Calculated properties

At the r²SCAN level, a neutral K vacancy in cubic K2SiF6 (Fm-3m) (36-atom cell, from the pure elements) shows a formation energy of 7.88 eV.
At the GGA-PBE level, the neutral v$_{\mathrm{Bi}}$ defect in bismuth oxytelluride (I4/mmm, tetragonal) (relative to the pure elements, supercell of 25 atoms) shows a formation energy of 2.77 eV.